With GGA-PBEsol, we obtain for monoclinic KFeSe₂ (space group C2/c) (+2% biaxial strain in the (001) plane) a largest atomic spin magnetic moment of 2.646 Bohr magnetons, an E_strained − E_unstrained of 2.313 meV per atom and a mean in-plane stress σ∥ (positive = tensile) of 0.689 GPa. Measurements on unstrained KFeSe2 (C2/c) find an ordered moment of 3 μB (for Fe, moment perpendicular to chain). Calculations on hexagonal LaFe₃Sn₂ (space group P6/mmm) (on the lattice of LaRu3Sn2) with GGA-PBE yield an average nearest-neighbor distance of 2.790 angstrom and an average distance from the Fe site to its 8 nearest neighbors of 2.794 angstrom.